According to r2SCAN ΔSCF, the F_N–As_N complex in wurtzite gallium(III) nitride (P6_3mc) (charge +2, atom: As with 4 Ga at 2.23 to 2.28 Å, part of the defect) (remark: such values missed their lab check) has a core-level As 3d binding-energy shift (relative to As on Ga's site at charge +2) of -4.11 eV, an initial-state part of the As 3d shift (relative to As on Ga's site at charge +2) of -4.17 eV and a final-state (screening) part of the As 3d shift (relative to As on Ga's site at charge +2) of 0.06 eV.

According to r2SCAN ΔSCF, interstitial H in cubic BAs (F-43m) (charge -1, atom: As with 3 B at 2.06 Å, 4.0 Å from the defect) (remark: such values missed their lab check) has a core-level As 3d binding-energy shift (relative to the perfect crystal) of -1.65 eV, an initial-state part of the As 3d shift (relative to the perfect crystal) of -1.58 eV and a final-state (screening) part of the As 3d shift (relative to the perfect crystal) of -0.07 eV.

At the PBEsol ΔSCF on r2SCAN geometries level, the B_C–As_Si complex in 4H-silicon carbide (4H polytype, charge 0, on the C site with 4 Si at 1.89 Å and the Si site with 4 C at 1.89 to 1.90 Å, atom: As with 1 B at 1.93 Å and 3 C at 1.94 to 1.95 Å, part of the defect) (remark: such values missed their lab check) shows a core-level As 3d binding-energy shift (relative to As on Si's site at charge +1) of -1.04 eV.

At the HSE06 ΔSCF on r2SCAN geometries level, an As_Al center in cubic aluminum arsenide (charge +2, atom: As with 4 As at 2.48 Å, part of the defect) (remark: such values missed their lab check) shows a core-level As 3d binding-energy shift (relative to the perfect crystal) of 2.95 eV.

At the PBEsol ΔSCF on r2SCAN geometries level, a Hf_Ga center in cubic gallium(III) arsenide (charge +1, atom: As with 3 Ga at 2.48 Å and 1 Hf at 2.57 Å, 2.6 Å from the defect) (remark: such values missed their lab check; one k-point can split like atoms by about 0.3 eV) shows a core-level As 3d binding-energy shift (relative to the perfect crystal) of 0.10 eV.

At the HSE06 ΔSCF level, an As atom (bonded to 1 As at 2.55 Å, 1 Ga at 2.59 Å and 1 In at 2.76 Å; 0.0 Å from the defect's centre; 0.9 Å into the In0.5Ga0.5As from the interface) at an As dangling bond (backed by one Al, one Ga and one In) (charge +1; 0.9 Å into the In0.5Ga0.5As from the interface) in a stack of Al2O3 on In0.5Ga0.5As(001) (As-term.) (remark: atoms' shifts narrowly missed their lab check; one small model of the interface; the alloy is an ordered stand-in; atoms move off their sites; the defect has rebonded away from its first site) shows a core-level As 3d binding-energy shift (relative to the same atom without the defect) of 0.07 eV.

According to HSE06 ΔSCF on r2SCAN geometries, the Zn_Si–As_Si complex in diamond cubic silicon (charge -1, atom: As with 3 Si at 2.39 Å and 1 Zn at 2.46 Å, part of the defect) (remark: such values missed their lab check; one k-point can split like atoms by about 0.3 eV) has a core-level As 3d binding-energy shift (relative to As on Si's site at charge +1) of -1.21 eV.

At the HSE06 ΔSCF on r2SCAN geometries level, Al on Si's site next to As on Si's site in alpha-quartz SiO2 (P3221) (charge 0, atom: As with 4 O at 1.64 to 1.70 Å, part of the defect) (remark: such values missed their lab check) shows a core-level As 3d binding-energy shift (relative to As on Si's site at charge +1) of -1.27 eV.

According to PBEsol ΔSCF on HSE06 geometries, an As atom (bonded to 4 Ga at 2.38 to 2.44 Å; 2.2 Å into the GaAs from the interface) in a stack of HfO2 on GaAs(001) (Ga-term.) (remark: atoms' shifts narrowly missed their lab check; one small model of the interface) has a core-level As 3d binding-energy shift (relative to the mean line inside the GaAs) of -0.22 eV, an initial-state part of the As 3d shift (relative to the mean line inside the GaAs) of -0.33 eV and a final-state (screening) part of the As 3d shift (relative to the mean line inside the GaAs) of 0.11 eV.

According to r2SCAN ΔSCF, the H_i–C_As complex in CuAu-I ordered In0.5Ga0.5As (In and Ga in alternate (001) planes (the real alloy is mostly random), charge 0, atom: As with 2 Ga at 2.41 to 2.51 Å and 2 In at 2.65 to 2.66 Å, 3.4 Å from the defect) (remark: such values missed their lab check; one k-point can split like atoms by about 0.3 eV) has a core-level As 3d binding-energy shift (relative to the perfect crystal) of 0.21 eV, an initial-state part of the As 3d shift (relative to the perfect crystal) of 0.22 eV and a final-state (screening) part of the As 3d shift (relative to the perfect crystal) of -0.01 eV.

At the HSE06 ΔSCF on r2SCAN geometries level, the N_Ge–As_Ge complex in diamond-cubic germanium (at the measured lattice, charge 0, atom: As with 3 Ge at 2.45 to 2.46 Å and 1 N at 3.14 Å, part of the defect) (remark: such values missed their lab check; one k-point can split like atoms by about 0.3 eV) shows a core-level As 3d binding-energy shift (relative to As on Ge's site at charge +1) of -1.08 eV.

At the r2SCAN ΔSCF level, As on C's site next to O on C's site in C (Fd-3m) (charge +1, atom: As with 1 O at 1.77 Å and 4 C at 1.78 to 2.20 Å, part of the defect) (remark: such values missed their lab check) shows a core-level As 3d binding-energy shift (relative to As on C's site at charge +1) of -0.18 eV, an initial-state part of the As 3d shift (relative to As on C's site at charge +1) of 0.17 eV and a final-state (screening) part of the As 3d shift (relative to As on C's site at charge +1) of -0.35 eV.

According to PBEsol ΔSCF on HSE06 geometries, an As atom (bonded to 1 H at 1.51 Å, 1 As at 2.45 Å and 2 Ga at 2.52 to 2.55 Å; 1.6 Å into the GaAs from the interface) in a stack of Al2O3 on GaAs(001) (As-term.) (remark: atoms' shifts narrowly missed their lab check; one small model of the interface) has a core-level As 3d binding-energy shift (relative to the mean line inside the GaAs) of 1.04 eV, an initial-state part of the As 3d shift (relative to the mean line inside the GaAs) of 0.87 eV and a final-state (screening) part of the As 3d shift (relative to the mean line inside the GaAs) of 0.17 eV.